formula & symmetry & case & method & remark & result \\
\hline
monoclinic RbCrCl3 & C2/c & - & r2SCAN & not the ground state & lattice parameter a 12.22 angstrom; b-axis lattice constant 7.024 angstrom; unit cell dimension c 12.74 angstrom \\
tetragonal Mg2BeRh5B2 & P4/mbm & Ga-for-B substitution (Ga_B), substitution level 1/8 & PBEsol & - & lattice parameter a 9.173 angstrom; unit cell dimension c 2.889 angstrom; mean distance between the dopant and its 6 nearest neighbours 2.346 angstrom; change in cell volume per atom 2.654 % \\